First-principles data

## gas-phase reaction ZrCp2Me2 + HF → ZrCp2MeF + CH4
ωB97M-V//PBE0-D3(BJ) results
remark: not checked against measurements
heat of reaction at 298 K (ΔH, negative if exothermic): -215.3 kJ mol⁻¹
ΔG_rxn at 298 K and 1 bar: -215 kJ mol⁻¹
ΔG_rxn at 500 K and 1 bar: -215 kJ mol⁻¹
ΔG_rxn at 700 K and 1 bar: -213 kJ mol⁻¹

## exchange reaction CuI(g) + Zn(C2H5)2(g) → Cu(C2H5)(g) + Zn(C2H5)I(g)
r2SCAN-D4//ωB97X-D3(BJ) results
remark: not checked against measurements
heat of reaction ΔH at 298 K: -13.1 kJ mol⁻¹

## the gas-phase protolysis AlH(CH3)2 + HCOOH → AlH(HCOO)(CH3) + CH4
PBE0-D3(BJ)//ωB97X-D3(BJ) results
heat of reaction ΔH at 298 K: -205.0 kJ mol⁻¹

## the gas-phase insertion WOCl4 + SiF2 → WO(SiClF2)Cl3
PBE0-D3(BJ)//ωB97X-D3(BJ) results
remark: the same calculation in ωB97M-V missed its lab check on transition metals' reaction enthalpies
heat of reaction ΔH at 298 K: -171.7 kJ mol⁻¹

## gas-phase reaction InMe2(OiPr) + NH3 → InMe2(NH2) + iPrOH
PBE0-D3(BJ) results
remark: not checked against measurements
heat of reaction at 298 K (ΔH, negative if exothermic): 25.2 kJ mol⁻¹
entropy of reaction, ΔS_rxn (T = 298 K, P = 1 bar): 28 J/(mol K)

## gas-phase reaction Al(CH3CH(CH2)CH3)2I → Al(CH3CH(CH2)CH3)I + CH3CH(CH2)CH3
r2SCAN-D4//PBE0-D3(BJ) results
remark: not checked against measurements
ΔH_rxn at 298 K: 293.5 kJ mol⁻¹

## gas-phase reaction Al(CH3CH(CH3)O)(N(CH3)2)2 → Al(N(CH3)2)2(CH3CHO) + CH3
r2SCAN-D4//PBE0-D3(BJ) results
remark: not checked against measurements
ΔH_rxn at 298 K: 319.3 kJ mol⁻¹

## gas-phase reaction S(NEt2)2 → S(NHEt)(NEt2) + C2H4
ωB97M-V//PBE0-D3(BJ) results
remark: not checked against measurements
heat of reaction at 298 K (ΔH, negative if exothermic): 78.8 kJ mol⁻¹
ΔG_rxn at 298 K and 1 bar: 29 kJ mol⁻¹
ΔG_rxn at 500 K and 1 bar: -6 kJ mol⁻¹
ΔG_rxn at 700 K and 1 bar: -41 kJ mol⁻¹

## gas-phase reaction GaMe2(OiPr) + H2O → GaMe2(OH) + iPrOH
PBE0-D3(BJ) results
remark: not checked against measurements
heat of reaction at 298 K (ΔH, negative if exothermic): 1.9 kJ mol⁻¹
entropy of reaction, ΔS_rxn (T = 298 K, P = 1 bar): 28 J/(mol K)

## gas-phase reaction Ru(hfac)2(CO)2 + H2 → RuH(hfac)(CO)2 + Hhfac, hfac: hexafluoroacetylacetonato
r2SCAN-D4//PBE0-D3(BJ) results
remark: not checked against measurements
heat of reaction at 298 K (ΔH, negative if exothermic): 80.4 kJ mol⁻¹

## the gas-phase addition WOCl4 + HCl → W(OH)Cl5
PW6B95-D3(BJ)//ωB97X-D3(BJ) results
remark: not checked against measurements
heat of reaction ΔH at 298 K: 26.0 kJ mol⁻¹

## gas-phase ligand exchange Mo(CH2CHCH2)Cp(CO)2 + SiH2Cl2 → MoCpCl(CO)2 + SiH2ClCH2CHCH2
PW6B95-D3(BJ)//ωB97X-D3(BJ) results
remark: not checked against measurements
heat of reaction ΔH at 298 K: 106.3 kJ mol⁻¹

## gas-phase reaction NbBr5 + CH3OH → Nb(CH3O)Br4 + HBr
PW6B95-D3(BJ)//ωB97X-D3(BJ) results
remark: the same calculation in ωB97M-V missed its lab check on transition metals' reaction enthalpies
heat of reaction ΔH at 298 K: -33.4 kJ mol⁻¹

## the gas-phase reaction HF + Si(NH2)(OSiH3)3 → NH3 + SiF(OSiH3)3, second reactant: a molecular model of an amino group on oxide; surface modeled: silicon oxynitride
PBE0-D3(BJ)//ωB97X-D3(BJ) results
remark: not checked against measurements
heat of reaction ΔH at 298 K: -78.0 kJ mol⁻¹

## gas-phase insertion Pt(CH3)2(cod) + SiCl2 → Pt(SiCl2CH3)(CH3)(cod), cod: 1,5-cyclooctadiene
PW6B95-D3(BJ)//ωB97X-D3(BJ) results
remark: the same calculation in ωB97M-V missed its lab check on transition metals' reaction enthalpies
heat of reaction ΔH at 298 K: -271.9 kJ mol⁻¹

## the gas-phase abstraction Ru(PhEt)(chd) + H → Ru(cyclo[C(CH2CH2)CHCHCHCHCH])(chd) + H2, PhEt: ethylbenzene, chd: 1,3-cyclohexadiene
PW6B95-D3(BJ)//ωB97X-D3(BJ) results
remark: the same calculation in ωB97M-V missed its lab check on transition metals' reaction enthalpies
heat of reaction ΔH at 298 K: -12.4 kJ mol⁻¹

## the gas-phase reaction SiMe3(nBu) → SiHMe3 + C4H8, C4H8: 1-butene
r2SCAN-D4//PBE0-D3(BJ) results
remark: not checked against measurements
heat of reaction at 298 K (ΔH, negative if exothermic): 121.6 kJ mol⁻¹

## gas-phase reaction Hf(N(CH3)2)3Cp + Si(NH2)4 → Hf(NHSi(NH2)3)(N(CH3)2)3 + CpH, second reactant: a molecular model of an amino group; surface modeled: silicon nitride
PBE0-D3(BJ)//ωB97X-D3(BJ) results
remark: not checked against measurements; the new group bends back onto the metal, which a surface may not allow
heat of reaction ΔH at 298 K: 36.1 kJ mol⁻¹

## exchange reaction GeCl4(g) + Zn(C2H5)2(g) → GeCl3CH2CH3(g) + Zn(C2H5)Cl(g)
CCSD(T)//ωB97X-D3(BJ) results
remark: not checked against measurements
heat of reaction ΔH at 298 K: -124.7 kJ mol⁻¹

## the gas-phase reaction WH2Cp2 → WHCp2 + H
rev-vdW-DF2//PBE0-D3(BJ) results
remark: not checked against measurements
ΔH_rxn at 298 K: 318.9 kJ mol⁻¹

## gas-phase reaction RhCl3 + N2H4 → Rh(NH2NH)Cl2 + HCl
PBE0-D3(BJ)//ωB97X-D3(BJ) results
remark: the same calculation in ωB97M-V missed its lab check on transition metals' reaction enthalpies; a ground state's spin is unsure
heat of reaction ΔH at 298 K: -99.4 kJ mol⁻¹

## gas-phase reaction Hf(N(CH3)2)3Cp + SiH3NHSiH3 → Hf(N(SiH3)2)(N(CH3)2)3 + CpH, second reactant: a molecular model of an imide bridge; surface modeled: silicon nitride
r2SCAN-D4//ωB97X-D3(BJ) results
remark: not checked against measurements
heat of reaction ΔH at 298 K: 45.9 kJ mol⁻¹

## gas-phase reaction MgMe2 + NH3 → MgMe(NH2) + CH4
PBE0-D3(BJ) results
remark: not checked against measurements
heat of reaction at 298 K (ΔH, negative if exothermic): -71.0 kJ mol⁻¹
entropy of reaction, ΔS_rxn (T = 298 K, P = 1 bar): -4 J/(mol K)

## the gas-phase ligand exchange NbBr5 + BH3 → NbHBr4 + BH2Br
r2SCAN-D4//ωB97X-D3(BJ) results
remark: not checked against measurements
heat of reaction ΔH at 298 K: 12.5 kJ mol⁻¹